Computed values

r2SCAN+rVV10 gives Rb2BeHfO4 (space group I-4) a heat of formation of -2.71 eV atom⁻¹.
r2SCAN+U gives Ac2NiCoO6 (space group P4/mmm) a heat of formation of -2.52 eV atom⁻¹.
r2SCAN meta-GGA predicts that LaThSi2 (space group Amm2) has a heat of formation of -0.72 eV atom⁻¹.
r2SCAN meta-GGA predicts that TiTaZn (space group P4/nmm) has a heat of formation of -0.07 eV atom⁻¹.
r2SCAN meta-GGA gives AcPtGe2 (space group Cmcm) a heat of formation of -0.97 eV atom⁻¹.
r2SCAN meta-GGA predicts that V6O13 (space group C2/m) has a heat of formation of -2.55 eV atom⁻¹. Experimentally, it has a formation enthalpy of -1062 kcal/mol (298 K).
r2SCAN meta-GGA predicts that Na2Ga2O(BO3)2 (space group P-31c) has a heat of formation of -2.29 eV atom⁻¹.
r2SCAN meta-GGA predicts that Lu2Rh6B (space group Fm-3m) has a heat of formation of -0.81 eV atom⁻¹.
r2SCAN+U gives CdMn2O3 (space group Immm) a heat of formation of -1.73 eV atom⁻¹.
GGA-PBEsol gives CsPbSb (space group Imm2) a heat of formation of -0.32 eV atom⁻¹.
r2SCAN meta-GGA predicts that CaLuRh2In2 (space group P21/m) has a heat of formation of -0.72 eV atom⁻¹.
r2SCAN+rVV10 gives NaVSi2O6 (space group C2/c) a heat of formation of -2.88 eV atom⁻¹.
GGA-PBE gives Cs2Hg3Sn2 (space group P-43m) a heat of formation of -0.15 eV atom⁻¹.
GGA-PBE predicts that double perovskite BaNdCo2O6 has a heat of formation of -1.90 eV atom⁻¹.
GGA-PBE predicts that MoFeP (space group P-62m) has a heat of formation of -0.58 eV atom⁻¹.
r2SCAN+rVV10 gives SiPS2 (space group P2/m) a heat of formation of -0.51 eV atom⁻¹.
r2SCAN+rVV10 predicts that BaPtTe (space group P213) has a heat of formation of -1.13 eV atom⁻¹.
r2SCAN+D4 gives AgS (space group C2/m) a heat of formation of -0.04 eV atom⁻¹.
r2SCAN meta-GGA gives BaCu2P4 (space group I4/mmm) a heat of formation of -0.54 eV atom⁻¹.
r2SCAN+U predicts that cubic MnV2O4 has a heat of formation of -2.41 eV atom⁻¹.
HSE06 hybrid DFT gives Sr2HfSnN4 (space group P2/m) a heat of formation of -0.78 eV atom⁻¹.
r2SCAN meta-GGA gives BaZn(CO3)2 (space group I-42d) a heat of formation of -1.90 eV atom⁻¹.
PBE+U gives MnFeO2(OH)2 (space group Fdd2) a heat of formation of -1.55 eV atom⁻¹.
r2SCAN meta-GGA gives Fe3Al2Ge3 (space group P-1) a heat of formation of -0.03 eV atom⁻¹.